DFT results

amorphous phase of InGaZnO₄ (3 K/ps quench), H atom (neighbours Zn at 1.63 Å (which has 3 O), In at 1.83 Å (4 O); nearest O at 2.63 and 2.63 Å) at interstitial H (charge -1; as H on metal; nearest metals Zn at 1.6 Å, In at 1.8 Å, In at 3.4 Å, In at 3.4 Å and Zn at 3.4 Å) / r²SCAN (remark: such values missed their lab check, which had only other elements; a learned potential made the glass; usually not the lowest form at this charge; includes a lasting rearrangement of the glass) / quadrupolar coupling C_Q(²H) 0.078 MHz / EFG asymmetry parameter η 0.31